* As₃AlN₃Sb in No. 8: DFT-r2SCAN mean distance d_avg of the 3 nearest atoms from the As site 2.259 angstrom